Sr2RuSnO6 [I4/m], +3% uniaxial strain along [110]; DFT (PBE); density of states within about 0.2 eV of the Fermi energy 0.435 states/eV per atom; spin polarisation in the vicinity of the Fermi level -99.69 %; maximum local spin moment 1.356 μ_B
TaNbS2Te2 [P-6m2], -3% biaxial strain in the (0001) plane; r2SCAN+rVV10; density of states within about 0.2 eV of the Fermi energy 0.997 states/eV per atom
TaVCSn [Pmm2, no. 25], at 10 gigapascals; DFT (PBE); density of states within about 0.2 eV of the Fermi energy 0.537 states/eV per atom; mean Fermi velocity ⟨vF⟩ 3.237 10⁵ m/s
NiCu5 [C2/m, no. 12], +2% biaxial strain parallel to (001), zero out-of-plane strain; DFT-LDA; density of states within about 0.2 eV of the Fermi energy 0.408 states/eV per atom; strain energy 11.09 meV per atom; mean biaxial stress (tension positive) 8.194 GPa
SnPbGe2 [Pmn2_1, no. 31]; r2SCAN meta-GGA; density of states within about 0.2 eV of the Fermi energy 0.078 states/eV per atom
RbBr3 [I4/mmm, no. 139]; DFT (PBE); density of states within about 0.2 eV of the Fermi energy 1.432 states/eV per atom; mean Fermi velocity ⟨vF⟩ 2.562 10⁵ m/s
K2TaNbSe6 [Pmm2]; DFT (PBE) (remark: doubtful); density of states within about 0.2 eV of the Fermi energy 0.225 states/eV per atom
Ga2TeSe [R-3m]; SCAN; density of states within about 0.2 eV of the Fermi energy 0.384 states/eV per atom